r2SCAN+rVV10 gives KScSe2 (R-3m) an electron mass (in the ab plane) of 0.61 m_e and an electron mass (along c) of 1.1 m_e.

DFT (r2SCAN) gives Ir2FeAl (Fm-3m, cubic) a site moments (Ir) of 0.57 μB and a site moments (Fe) of 3.42 μB.

DFT (r2SCAN) gives Y2Pd5Ga4 (Fmmm, orthorhombic) a plasma frequency of 3.70 eV, a rms Fermi velocity of 4.22 ×10⁵ m/s, a resistivity times mean free path of 16.5 ×10⁻¹⁶ Ω m², a lowest plasma frequency of 2.92 eV, a highest plasma frequency of 4.81 eV and a resistivity times mean free path along best axis of 11.2 ×10⁻¹⁶ Ω m².

r2SCAN + SOC gives ordered Ba0.8Sr0.2SnO3 (R-3m, rhombohedral) a valence spin splitting of 0.00 meV, a valence spin splitting coefficient α of 0.00 eV Å, a conduction spin splitting of 0.00 meV and a conduction spin splitting coefficient α of 0.00 eV Å.

r2SCAN+rVV10 shifted to the HSE06 gap predicts that Na5CaBr7 (Cmcm, orthorhombic) has a refractive index at long wavelengths of 1.73, an electronic permittivity of 3.00, a refractive index at 589 nm of 1.76, a birefringence at long wavelengths of 0.013, a birefringence at 589 nm of 0.014 and a Abbe number of 35.

DFT (r2SCAN) predicts that Pb2Pa2O7 (Cmmm, orthorhombic) has an electron mass (along a) of 1.2 m_e, an electron mass (along c) of 1.3 m_e and an electron mass (along b) of 3.9 m_e.

hybrid DFT (HSE06) gives NaCuMnSe2S (Cmcm, orthorhombic) a calculated band gap of 0.00 eV.

DFT (r2SCAN) predicts that CeRh4B4 (P4_2/nmc, tetragonal) has a density of 9.26 g/cm³.

r2SCAN+U gives MgV4O10 (P-1) a calculated least direct gap of 1.85 eV.

r2SCAN+rVV10 predicts that C22H22N4NiO4 (P-1, triclinic) has a volume of 9.7 Å³/atom.

DFT (r2SCAN) predicts that Cd2UO5 (C2/c, monoclinic) has a bulk modulus of 113 GPa.

DFT (r2SCAN) predicts that WMnRh2 (I4/mmm, tetragonal) has a resistivity times mean free path along worst axis of 28.1 ×10⁻¹⁶ Ω m².